Computed values

Crystal	Symmetry	Method	Enthalpy of formation [eV atom⁻¹]
AlSc$_2$In	Pmmm	DFT (r2SCAN)	-0.51